1. gas-phase ion-pair formation e⁻ + BMe2(OPh) → BMe(OPh)⁺ + CH3⁻ + e⁻: PBE0-D3(BJ)//ωB97X-D3(BJ) (remark: not checked against measurements) thermochemical threshold Eth(0 K) 10.16 eV
2. α-cristobalite SiO2(101) with 4.9 single silanols per nm², reaction O-WCl5* + NH3 → O-WCl4(NH2)* + HCl (co-reactant's ligand exchange; following O-H* + WCl6 → O-WCl5* + HCl; the grafted W is bonded to one O of the surface), 1.63 nm² cell: RPBE//r2SCAN+rVV10 (remark: not checked against measurements) adsorption energy E_ads of the reactant (negative = exothermic) -0.37 eV, final-state energy with the by-product desorbed, referenced to the isolated reactants -0.05 eV, reaction energy from isolated reactants to adsorbed products (before desorption) 0.08 eV, energy cost of releasing the product molecule from the surface into the gas phase -0.12 eV
3. Re (space group P6₃/mmc), vacancy-mediated migration of palladium, on Re's site, paired with a vacancy of Re: r2SCAN meta-GGA (remark: this method missed its lab check on differences between solutes) intrinsic diffusion activation energy (equilibrium vacancies) 5.04 eV, diffusion activation energy at constant vacancy concentration 1.79 eV
4. Si₀.₅Ge₀.₅(100)-2×1 with 1 ML of Cl (one on every dimer atom), surface Ge atom (bonded to 2 Cl, Si and Ge; 2.1 Å below the adsorbate-free surface's top heavy atom) beside intact adsorbed O2, coverage 0.82 per nm²: r2SCAN ΔSCF on r2SCAN+rVV10 geometries (remark: one random arrangement of the alloy; a 3p hole stands in for the 3d one; at best metastable, as a reacted form is lower; a bond of the surface opens) initial-state Ge 3d5/2 chemical shift referenced to the substrate signal 1.50 eV
5. 4H-SiC (space group P6₃mc), silicon-site vacancy neighboring vanadium substituting for silicon, 4H polytype, charge -2, spin 1/2, on the hexagonal site of Si and the quasi-cubic site of Si, about C1 symmetry, nucleus: V with 4 C at 1.77 to 2.08 Å, part of the defect, 4.38 Å from the atom with the most spin: PBEsol on HSE06 geometries (remark: not checked against measurements; the ground state is unsure) CQ(⁵¹V) 8.64 MHz
6. polar orthorhombic (Pca21) Hf0.5Zr0.5O2 with Ce on 12.5% of the cation sites, (001) film at -2% biaxial strain, one quasi-random Hf14Zr14Ce4O64 cell, uniform polarization reversal through the tetragonal structure: r2SCAN+rVV10 average anion displacement relative to the cations 0.556 Å, effective charge of an anion over its travel -2.02 e
7. HfZrO4 (space group Pc), W on Hf's site, polar orthorhombic phase, Hf and Zr in alternate (001) planes, charge -2, spin 1, about C1 symmetry, nucleus: Zr with 7 O at 2.06 to 2.33 Å and 1 W at 2.87 Å, 2.87 Å from the atom with the most spin: HSE06 hybrid DFT (remark: hardly checked against measurements for such a metal; this charge is never the stable one; the isotropic part lacks core polarization) axial hyperfine parameter b of ⁹¹Zr (defined by A∥ = a + 2b) 1.99 MHz
8. rutile SnO2 (space group P42/mnm), F on O's site next to Ga on Sn's site, charge +1, spin 1/2, about Cs symmetry, nucleus: Sn with 6 O at 2.01 to 2.20 Å, 2.2 Å from the atom with the most spin: r2SCAN on HSE06 geometries Voronoi atomic spin population ρ -0.007 electrons
9. gas-phase dissociative ionization e⁻ + MoCpCl(CO) → MoCl(CO)⁺ + Cp + 2 e⁻: CCSD(T)//ωB97X-D3(BJ) (remark: not checked against measurements; some of this molecule's thresholds have a large triples correction) thermochemical threshold Eth(0 K) 12.02 eV
10. diamond cubic Si (space group Fd3̄m), Mnᵢ–Au_Si complex, charge 0, spin 2, about Cs symmetry, nucleus: Si with 4 Si at 2.35 to 2.42 Å and 1 Mn at 2.77 Å, 2.77 Å from the atom with the most spin: HSE06 hybrid DFT (remark: sensitive to the k-mesh; the isotropic part lacks core polarization) smallest-magnitude principal value of the ²⁹Si hyperfine tensor -3.63 MHz, intermediate-magnitude principal value of the ²⁹Si hyperfine tensor -4.27 MHz, ²⁹Si principal hyperfine coupling constant of largest magnitude -6.87 MHz
11. α-Al₂O₃, Mg_Al–C_Al complex, in its lowest form at each charge: DD-r2SCAN (remark: not checked against measurements) V_rel (q = 0) 5.0 Å³, rate of change of formation energy with (001) in-plane biaxial tensile strain at charge 0 -36 meV/%, dE_f/dε for uniaxial stress ∥ [100] (ε > 0 in tension, q = 0, min. over orientations) -26 meV/%, strain derivative of the defect formation energy for uniaxial stress along [100] (tensile strain positive), charge state 0, maximum over defect orientations -4 meV/%
12. amorphous phase of CaMgSi₂O₆, one He atom: PBE0-D3(BJ) on r2SCAN+rVV10 geometries (remark: not checked against measurements; a learned potential made the glass) median over 5 cells of the minimum solution energy (relative to the free gas, negative if bound) 0.05 eV
13. Ga₂O₃ (amorphous), Ga atom (with a share of the trapped electrons; neighbours O at 1.89, 1.91 and 2.00 Å; nearest metal Ga at 2.46 Å; 2.48 Å from the defect) at interstitial H (charge -1; as a hydroxyl; nearest metals Ga at 2.5 Å, Ga at 2.6 Å, Ga at 3.1 Å, Ga at 3.1 Å and Ga at 3.2 Å): r2SCAN meta-GGA (remark: a learned potential made the glass; metals trap two of the electrons; includes a lasting rearrangement of the glass) change in s-orbital occupation in the atomic sphere relative to the same atom in the defect-free structure 0.08
14. Ru (space group P6₃/mmc), tungsten as a solute on the (0001) face, unreconstructed, with the B step (close-packed, with a triangular microfacet), on the vicinal (01-19) surface with terraces 10.5 Å wide on average, between A and B steps in turn, one W per 8.1 Å of step, relative to W in place of a top-layer Ru atom in the terrace's middle: RPBE on rescaled PBEsol geometries (remark: not checked against measurements) site energy E_site of an impurity substituting for a host Ru atom in the step-edge row 0.19 eV, site energy E_site of an impurity substituting for an outermost-layer Ru atom at the bottom of the step -0.33 eV, energy of the adatom site at the step, with the extra Ru atom at its bulk chemical potential 0.94 eV, energy of the terrace adatom site, with the extra Ru atom at its bulk chemical potential 1.73 eV
15. N* on Cu(100), the most weakly bound atom of an adsorbed layer of 10.2 N atoms/nm² (6 per cell), with the others left on the surface, most stable site: rev-vdW-DF2 (remark: metastable, as a structure with two adatoms bonded lies lower) N vibrational frequency (lowest of three modes, frozen lattice) 361 cm-1, N vibrational frequency (second highest of three modes, frozen lattice) 667 cm-1, wavenumber ν̃ of the highest of three localised nitrogen vibrations in a static lattice 722 cm-1
16. F⁻-induced scission of the Si-Br bond of the halogen-etched Si model cluster Si(SiH₃)₃-Br in water, 6 further explicit waters, etchant at 1 mol/L, associative path: ωB97M-V/C-PCM//B3LYP-D4 (remark: this method missed its lab check; the change with temperature is unreliable; rough, as its top isn't a saddle) log10 of the Eyring rate constant per bond (s⁻¹) at 80 °C and 1 M etchant 6.7
17. diffusion of In along the Cu(111)–β-Si₃N₄(0001) coincidence boundary, matched at 9:1 surface cells, rotated by 0°, Si3N4 strained by -0.3% and -0.3%: RPBE (remark: the same calculation in r2SCAN missed its lab check; an idealized interface) [1̄01] diffusion activation energy, migration plus any defect formation 1.39 eV, [12̄1] diffusion activation energy, migration plus any defect formation 1.39 eV, activation energy in the easiest direction minus the bulk value -0.08 eV, difference between grain-boundary and bulk activation energies plus segregation energy (lowest-barrier direction) -0.48 eV
18. a regular N atom near the interface of nitrided SiO2 on the polar faces of 4H-SiC, 1.0 Å into the 4H-SiC from interface 2, the C face, (000-1), of 4H-SiC against nitrided SiO2, total charge +1, reaction: H in a bond of the channel → H on the interface's N: HISS + transition-state theory with a kT/h prefactor (remark: one path at one site in one model; the reactants have a lower arrangement; not checked against measurements) log10(kf/s⁻¹) with zero-point energy correction at 125 °C 7.9, log10(kf/s⁻¹) with zero-point energy correction at 400 °C 10.2
19. the gas-phase dissociation Sc(NMe2)2(OH) → Sc(NMe2)(OH) + NMe2: CCSD(T)//ωB97X-D3(BJ) (remark: not checked against measurements) bond dissociation energy (BDE) at 0 K 3.87 eV
20. aqueous cleavage of the Si-O bond of Si(OH)3-OGe(OH)3 (a cluster model of SiGe's oxide) by HF2⁻ with NH4⁺, 3 further explicit waters, etchant at 1 mol/L, its parts already together, associative path: r2SCAN-D4/SMD//B3LYP-D4 (remark: this method missed its lab check) Gibbs free energy barrier at 25 °C (largest rise from the reactants or any preceding minimum) 46.4 kJ/mol, log10 of the Eyring rate constant per bond (s⁻¹) at 25 °C and 1 M preassociated etchant 4.7
21. H_i near the SiO₂/Si₀.₇₅Ge₀.₂₅(110) interface, Si₀.₇₅Ge₀.₂₅ strained to Si, 0.2 Å into the Si0.75Ge0.25 from interface 1, bonded to 1 Si at charge +1, bonded to 1 Si at charge -1: HISS (remark: one site in one model; shallow levels aren't counted; its rebonding leaves an atom further out short of a bond; its depth differs with its charge) equilibrium trap charge state with the Fermi level at Ev of Si₀.₇₅Ge₀.₂₅ 1 e, favored charge state under n-type-limit conditions, EF = EC of Si₀.₇₅Ge₀.₂₅ -1 e
22. CH₄ on fluorinated anatase-phase TiO₂(001) carrying 4.7 singly bonded terminal F per nm², coverage 0.78 per nm², intact: r2SCAN+rVV10 (remark: the real surface's reconstruction is left out) d_min(C_ads···Ti_surf), nonbonded 3.67 Å, largest change in C-H bond length on adsorption 0.002 Å
23. c-BN, V_N–C_B complex, charge +1, spin 1/2, about C3v symmetry, nucleus: B with 4 N at 1.55 to 1.59 Å, 2.54 Å from the atom with the most spin, mean of 6 alike: r2SCAN on HSE06 geometries (remark: in a test radical the isotropic part was over 25% off the all-electron value) isotropic component of the boron-11 hyperfine interaction 1.70 MHz, b(¹¹B) (A∥ = a + 2b) 1.08 MHz
24. a-Ga-Zn-O (cation ratio Ga:Zn = 2:1), O atom (bonded to 2 Ga and 1 Zn; 3.14 Å from the defect) at an O vacancy holding one H (charge -1; as H on metal; the missing O was bonded to 2 Ga and 1 Zn; nearest metals Ga at 1.7 Å, Zn at 2.0 Å, Ga at 2.5 Å, Zn at 3.0 Å and Ga at 3.1 Å): LAK on r2SCAN geometries (remark: such values missed their lab check; a learned potential made the glass; metals trap two of the electrons) ¹⁷O quadrupole coupling C_Q (eQV_zz/h) 5.01 MHz
25. an extra F atom in amorphous W36Si14N50, in one cell, at the highest saddle of the easiest endless path, with nearby atoms Si 1.92, W 2.13, N 2.16 Å away, without zero-point energy: PBEsol on rescaled r2SCAN geometries (remark: not checked against measurements; a cell of the glass isn't fully settled; the settled glass's own saddles weren't calculated, which makes the barrier unsure; for H in metallic glasses such barriers are mostly above the measured ones; a learned potential made the glass) permeation activation energy (per atom, referenced to gas-phase F₂) -0.96 eV, energy barrier to diffusion E_diff 2.71 eV
26. La-doped Σ5 (210)[001] symmetric tilt grain boundary of bcc Mo, most stable site, one solute atom per 0.89 nm²: r2SCAN meta-GGA minimum La-Mo distance from the solute 2.76 Å, La solute charge from Bader analysis 0.83 e, La solute Voronoi volume 20.0 Å³
27. a shorted capacitor of wurtzite Al0.67Sc0.33N (0001) between W(110) electrodes, 8 cation planes thick, ordered alloy with zigzag chains of the rarer cation, bcc W strained to fit the film, abrupt single-domain model, with 1/3 N added for each outermost cation at its top interface, polarized away from the top interface, at the interface that the polarization points toward: r2SCAN+rVV10 (remark: not checked against measurements) interface distance d from the film's terminal cations to the electrode's first atomic layer 2.61 Å, Δz_buckling (first electrode layer) 0.42 Å, Bader charge per unit area of the electrode half nearer the interface -3.64 e/nm², Bader atomic charge averaged over the film's outermost N atoms -2.21 e, z(outermost N) − z(outermost cations) in the film (z pointing outward) -0.30 Å
28. Si–O bond cleavage in the hafnium silicate cluster model SiF₃–OHf(OH)₃ by F⁻ in aqueous solution, 3 further explicit waters, etchant at 1 mol/L, associative path: ωB97M-V/C-PCM//B3LYP-D4 (remark: this method missed its lab check; includes the metal's uptake of water; the metal may hold too few waters; forms with a further bridge, which can be much lower, were left out) reactant-complex free energy at 25 °C, referenced to the free reactants -77.9 kJ/mol, ΔG‡(TS1) vs. separated reactants (Si–F formation, 25 °C) -69.8 kJ/mol, free energy of intermediate 1 (adduct) at 25 °C with respect to the separated reactants -93.0 kJ/mol, free energy of the second transition state (2 hydrogen transfers) with respect to the isolated reactants at 25 °C -48.1 kJ/mol, G(INT2, adduct) − G(separated reactants) at 25 °C -68.9 kJ/mol, ΔG‡ of TS3 for Si–O formation with H transfer at 25 °C, measured from the separated reactants -48.5 kJ/mol
29. interstitial Zn in amorphous SrTiO₃, mean over cells' lowest sites: r2SCAN meta-GGA (remark: not checked against measurements; a learned potential made the glass; a charge between them is left out, as it didn't stay on the guest) (2+/0) charge transition level above the VBM 3.06 eV
30. GaP (F-43m) with Si on 6.25% of the Ga sites (1.5×10²¹ cm⁻³), periodic array of neutral dopants, at the undoped r2SCAN lattice, no spin-orbit coupling: LAK on r2SCAN geometries (remark: not checked against measurements; the sampled k-points may miss some valleys) penetration of the Fermi level into the conduction band 0.276 eV
31. As vacancy near the interface of Al₂O₃ on an As-terminated In₀.₅Ga₀.₅As(001) surface, 9.7 Å into the In0.5Ga0.5As from interface 1, the upper As-terminated (001) face of In0.5Ga0.5As against Al2O3, at a site bonded to 2 Ga + 2 In: TASK (remark: one site in one model; a metastable level in HSE06; the same calculation in HSE06 missed its lab check) +1/0 CTL relative to the In₀.₅Ga₀.₅As VBM 0.62 eV
32. single indium atom on the (100) face of palladium: transition-state theory on PBEsol (remark: the same calculation in r2SCAN+rVV10 missed its lab check on barriers; the prefactor is assumed, and may be tenfold off) surface exchange rate per path for the adatom at 25 °C 0.00025 s⁻¹, surface exchange rate per path for the adatom at 100 °C 0.44 s⁻¹, surface exchange rate per path for the adatom at 250 °C 2200 s⁻¹, surface exchange rate per path for the adatom at 400 °C 250000 s⁻¹